Calculated properties

Task: estimate the r²SCAN+rVV10 result for tetragonal SrBaSb (P4/nmm).
Answer: electric field gradient Vzz at Ba -1.43 ×10²¹ V/m², quadrupole asymmetry parameter for barium 0.00, absolute value of the nuclear quadrupole coupling constant of barium 8.16 MHz, max. NQR freq. (Ba) 4.08 MHz, electric field gradient Vzz at Sr -4.23 ×10²¹ V/m² and quadrupole asymmetry parameter for strontium 0.00